LAK on r2SCAN geometries run on a-InGaZnO (In:Ga:Zn = 2:1:2), H atom (neighbours Zn at 1.69 Å (which has 2 O), In at 1.84 Å (4 O); nearest O at 2.78 and 2.79 Å) at an O vacancy holding one H (charge 0; as H on metal; the missing O was bonded to 2 In and 1 Zn; nearest metals Zn at 1.8 Å, In at 2.2 Å, In at 2.3 Å, Zn at 2.9 Å and Ga at 3.5 Å) (remark: not checked against measurements; a learned potential made the glass; it may ionize in a larger cell; this form is never the stable one in HSE06) finished: Fermi contact term of the ¹H hyperfine interaction = 24.7 MHz, smallest-magnitude eigenvalue of the ¹H hyperfine matrix = 17.6 MHz, ¹H hyperfine coupling tensor principal component (intermediate in magnitude) = 17.9 MHz, ¹H A-tensor principal value (largest by absolute value) = 38.5 MHz
LAK on r2SCAN geometries run on amorphous In-Ga oxide (In:Ga = 1:1), H atom (neighbours In at 1.77 Å (which has 4 O), In at 1.91 Å (5 O); nearest O at 2.34 and 2.67 Å) at an O vacancy with one H 3.4 Å away (charge 0; as H on metal; the missing O was bonded to 3 In and 1 Ga; the metals nearest to the vacant site are In at 1.6 Å, Ga at 2.2 Å, In at 2.3 Å, In at 3.3 Å and Ga at 3.6 Å) (remark: not checked against measurements; a learned potential made the glass; this form is never the stable one in HSE06) finished: Fermi contact term of the ¹H hyperfine interaction = 12.9 MHz, smallest-magnitude eigenvalue of the ¹H hyperfine matrix = 11.5 MHz, ¹H hyperfine coupling tensor principal component (intermediate in magnitude) = 12.0 MHz, ¹H A-tensor principal value (largest by absolute value) = 15.2 MHz
LAK on r2SCAN geometries run on amorphous In-Ga-O with In:Ga = 1:5, H atom (neighbours Ga at 1.63 Å (which has 3 O), In at 2.36 Å (5 O); nearest O at 2.60 and 2.65 Å) at an O vacancy holding one H (charge 0; as H on metal; the missing O was bonded to 1 In and 2 Ga; nearest metals Ga at 1.8 Å, Ga at 2.2 Å, In at 2.2 Å, Ga at 2.9 Å and Ga at 3.3 Å) (remark: not checked against measurements; a learned potential made the glass; it may ionize in a larger cell; this form is never the stable one in HSE06) finished: Fermi contact term of the ¹H hyperfine interaction = 3.4 MHz, smallest-magnitude eigenvalue of the ¹H hyperfine matrix = 2.3 MHz, ¹H hyperfine coupling tensor principal component (intermediate in magnitude) = 2.5 MHz, ¹H A-tensor principal value (largest by absolute value) = 5.5 MHz
r2SCAN run on a-InGaZnO (In:Ga:Zn = 2:1:1), H atom (neighbours In at 2.02 Å (which has 5 O), Zn at 2.02 Å (3 O), In at 2.09 Å (4 O); nearest O at 2.43 and 2.54 Å) at an O vacancy with one H 2.0 Å away (charge 0; as H on metal; the missing O was bonded to 2 In and 2 Zn; the metals nearest to the vacant site are In at 2.1 Å, In at 2.2 Å, Zn at 2.2 Å, Zn at 2.4 Å and Zn at 3.4 Å) (remark: not checked against measurements; a learned potential made the glass; it may ionize in a larger cell; this form is never the stable one in HSE06) finished: Fermi contact term of the ¹H hyperfine interaction = 64.3 MHz, smallest-magnitude eigenvalue of the ¹H hyperfine matrix = 61.1 MHz, ¹H hyperfine coupling tensor principal component (intermediate in magnitude) = 61.8 MHz, ¹H A-tensor principal value (largest by absolute value) = 69.8 MHz
LAK on r2SCAN geometries run on a-InGaZnO (In:Ga:Zn = 1:3:2), H that isn't a hydroxyl's at an O vacancy holding one H (charge 0; with one electron trapped on metals) (remark: not checked against measurements; a learned potential made the glass; such forms are almost never the stable ones; some sites may ionize in a larger cell; some sites have a separate and much higher structure than the next lower charge's) finished: mean value of the isotropic ¹H hyperfine parameter over 23 sites = 61 MHz, isotropic part of the hydrogen-1 hyperfine tensor (lowest of 23 sites) = -1.0 MHz, highest isotropic hyperfine constant a_iso of ¹H across 23 sites = 223 MHz, 1σ spread in A_iso(¹H) across 23 sites = 68 MHz, ¹H A_iso, averaged over the 6 sites where it is bonded to 2 Ga = 36 MHz
r2SCAN run on amorphous In-Ga-O with In:Ga = 1:2, H atom (neighbours Ga at 1.66 Å (which has 4 O), In at 2.10 Å (6 O); nearest O at 2.53 and 2.60 Å) at an O vacancy holding one H (charge 0; as H on metal; the missing O was bonded to 2 In and 2 Ga; nearest metals Ga at 1.7 Å, Ga at 2.3 Å, In at 2.4 Å, In at 2.6 Å and Ga at 3.6 Å) (remark: not checked against measurements; a learned potential made the glass; it may ionize in a larger cell; this form is never the stable one in HSE06) finished: Fermi contact term of the ¹H hyperfine interaction = 9.9 MHz, smallest-magnitude eigenvalue of the ¹H hyperfine matrix = 9.1 MHz, ¹H hyperfine coupling tensor principal component (intermediate in magnitude) = 9.3 MHz, ¹H A-tensor principal value (largest by absolute value) = 11.2 MHz